Computed values

* CaF2 in Fm-3m, interstitial Ru: r²SCAN d_min(Ru–Ca), q = -3 2.32 Å, d_min(Ru–Ca), q = -4 2.28 Å